{"compound": "Ir2Co", "space_group": "C2/m", "system": "(100) slab, film 9.3 angstroms in thickness", "method": "r²SCAN", "γ_surf [J/m²]": 2.95}
{"compound": "Y6NiSb2", "space_group": "P-62m", "method": "GGA-PBEsol", "unit cell dimension a [Å]": 8.205, "unit-cell edge length c [Å]": 3.989}
{"compound": "In6P5As", "space_group": "Pm", "system": "Si substitutional on P (site 2 of 5), substitution level 1/10", "method": "TPSS", "remark": "doubtful: it includes the strain energy of another functional's geometry", "substitution energy E_sub [eV]": 1.70}
{"compound": "Al8C3N4", "space_group": "R-3m", "method": "GGA-PBEsol", "density of states N(E) averaged over approximately EF ± 0.4 eV [states/eV per atom]": 0.087}
{"compound": "RbPdCuF5", "space_group": "Imma", "system": "neutral Pd vacancy, 32-atom cell, from the pure elements", "method": "SevenNet-0 (machine-learned potential)", "formation energy E_f [eV]": 1.25}
{"compound": "PdCuAsO", "space_group": "P4/nmm", "system": "(100) slab, film 7.8 angstroms in thickness", "method": "HSE", "theoretical bandgap [eV]": 0.00}
{"compound": "BaSrCuGe", "space_group": "R3m", "system": "(11-20) slab, film 4.3 angstroms in thickness", "method": "DFT-LDA", "WF [eV]": 2.76}
{"compound": "Y4CuIn", "space_group": "P21/m", "method": "PET-MAD-S 1.6 (machine-learned potential)", "remark": "without LO-TO splitting", "highest phonon wavenumber at q = 0 (without LO–TO splitting) [cm-1]": 187}
{"compound": "HfZr3Sb2P2", "space_group": "P3m1", "system": "(11-20) slab, film 9.5 angstroms in thickness", "method": "HSEsol", "density of states N(E) averaged over approximately EF ± 0.2 eV [states/eV per atom]": 0.339}
{"compound": "BaLa3", "space_group": "P4/mmm", "system": "(110) slab, film 13.1 angstroms in thickness", "method": "HSE", "theoretical bandgap [eV]": 0.00}
{"compound": "HfVF6", "space_group": "Fm-3m", "system": "Cl substitutional on F, doped with 16.7% chlorine", "method": "r²SCAN", "theoretical HOMO-LUMO energy gap ΔEHL [eV]": 2.162}
{"compound": "Sr4CaZn", "space_group": "P4/mmm", "system": "(101) slab, film 11.5 angstroms in thickness", "method": "HSE", "density of states N(E) averaged over approximately EF ± 0.2 eV [states/eV per atom]": 1.142}
{"compound": "Ag3PtAu4Al8", "space_group": "P1", "method": "GGA-PBEsol", "theoretical bandgap [eV]": 0.00}
{"compound": "M-type GdTaO4", "space_group": "C2/c", "system": "Rh substituting for Ta, 1 in 4", "method": "HSE", "remark": "doubtful", "theoretical maximum bandgap in the neighbourhood of the Fermi energy [eV]": 1.664}
{"compound": "LaIrAl2", "space_group": "R3m", "system": "Ni substituting for Ir, 1 in 16", "method": "GGA-PBEsol", "substitution energy E_sub [eV]": 0.97}
{"compound": "BaMgAu2Zn", "system": "thin film exposing the (100) face, roughly 9 Å in thickness, outermost Au sites occupied by Pd", "method": "r²SCAN", "theoretical bandgap [eV]": 0.00}